As substituting for Se (site 2 of 5) in Sn4S3Se5 (P3m1) (1 in 15) was studied in optB88-vdW (remark: doubtful: the moment doesn't fit the electron count, so bands are partly filled on this k-mesh), where its total spin magnetic moment of the cell equals 0.745 μB and its maximum local spin moment equals 0.197 μB.
Within DFT-r2SCAN, BeCd3TeSe3 (R3m) is found to have a v_t (polycrystal) of 1.914 km s⁻¹ and an elastic-constant Debye temperature T_D of 213.1 K.
In the lab, CdS0.6Te0.4 (alloy) shows an optical gap of 1.54 eV (film, direct allowed transition, Tauc plot). Cd5S3Te2(100) (Imm2, orthorhombic) (8.6 Å slab) was studied in HISS, where its computed band-gap energy equals 2.80 eV.
Within PET-OMat-S (machine-learned potential), RuW3Ni2Cu2Al8 (Fmmm) is found to have an atomic volume of 13.9 Å³ per atom.
Within DFT-r2SCAN, YPdBC(100) (P4/nmm, tetragonal) (11.1 Å slab) is found to have a surface energy σ of 1.89 J m⁻².
HfTiMoSi6 (P2, monoclinic) was studied in rev-vdW-DF2, where its average DOS within approximately ±0.4 eV of the Fermi level equals 0.288 states/eV per atom.
VCrIrSi(110) (F-43m, cubic) (6.2 Å slab) was studied in DFT-r2SCAN (remark: doubtful), where its work function Φ equals 4.79 eV.
Sb substituting for Sn (site 1 of 3) in HfSn3S3Se5 (P3m1) (1 in 9) was studied in r2SCAN+D3(BJ), where its unit-cell edge length a equals 3.753 angstrom, its c equals 24.53 angstrom, its avg. dopant–NN distance (6 neighbors) equals 2.698 angstrom and its relative change in mean atomic volume equals 0.393 %.